compound; space group; system; functional; result
Y3FeGe3; C2/m; -; r2SCAN, with independent particles; "film k at 365 nm 2.20; n_film(365 nm) 2.75"
CuMg2InSe4; Pmn21, #31; -; r2SCAN; "theoretical density 4.42 g/cm³; decomposition energy (negative if stable) 21 meV/atom; cohesive energy E_c 3.47 eV per atom"
yttrium scandate; P63cm, #185; gap: HSE06, wavelength: 589, thickness: 500; an independent-particle absorption spectrum (r2SCAN, shifted to HSE06's gap); "computed absorption onset offset E_onset − E_g 0.81 eV; refractive index n (λ = 589 nm) 1.95; birefringence at 589 nm 0.036"
Ag2ZnSnTe4; I-4, #82; temperature: 120; HSE06; c-axis κ_l at T = 120 K obtained by solving the BTE at the HSE06 level 5.55 W/m·K
lithium gallium selenide; Pna21, #33; -; r2SCAN+rVV10; κ_L along the highest-κ direction at 300 K (r2SCAN, BTE) 8.22 W/m·K
defect chalcopyrite zinc thiogallate; -; -; Boltzmann equation in the hybrid HSE06; "relative coherence contribution to the lattice thermal conductivity at 300 K (BTE, HSE06) 0.00 %; ratio of maximum to minimum directional lattice thermal conductivity at 300 K from the Boltzmann transport equation with HSE06 1.37; smallest principal value of the HSE06 BTE lattice thermal conductivity tensor at 300 K 13.77 W/m·K; mode-averaged relative phonon linewidth ⟨Γ/ω⟩ (HSE06 + BTE, 300 K) 0.90 %; HSE06-BTE ⟨κ_l⟩ at 300 K 15.48 W/m·K; HSE06 mean lattice thermal conductivity κ_lat at 300 K including boundary scattering in 20 nm grains 2.53 W/m·K"
Cu3AsSe2S2; C2, #5; -; r2SCAN; "MFP below which phonons contribute 50% of κ_lat at 300 K (r²SCAN, BTE) 93.9 nm; four-phonon (4ph) share of scattering among the phonons responsible for heat transport at 300 K from the Peierls–Boltzmann equation in r2SCAN 11.4 %"
lacunar spinel GaNb4Se8; -; -; r2SCAN; "theoretical density 6.17 g/cm³; decomposition energy (negative if stable) 10 meV/atom; cohesive energy E_c 4.72 eV per atom; DOS at the Fermi level 0.57 per eV per atom"
double perovskite Sr2CaUO6; -; -; r2SCAN; volume per atom 15.2 Å³/atom
TlIn5S6; P21/m; -; strained cells' levels (r2SCAN, without spin-orbit coupling); hole deformation potential 2.6 eV
Sr3Ga2As4; C2/c, #15; -; HSE06, with r2SCAN's spin-orbit correction; computed photodiode band gap 1.33 eV
Pr4As3Se; Cmmm, #65; -; linear response in r2SCAN; electron-phonon coupling constant λ 0.21
SbSe2; C2/m; -; HSE06+D3; κ_L,avg (300 K, isotopically pure, BTE, HSE06) 1.36 W/m·K
MgTi5O11; Cmc21, #36; -; r2SCAN; "theoretical density 3.64 g/cm³; decomposition energy (negative if stable) 60 meV/atom; cohesive energy E_c 6.56 eV per atom"
Sr3Al3N5; P-1, #2; -; r2SCAN; static dielectric constant κ 15.0
ordered Sc0.25Ga0.75N; Cm, #8; -; r2SCAN; κ_L along the highest-κ direction at 300 K (r2SCAN, BTE) 80.80 W/m·K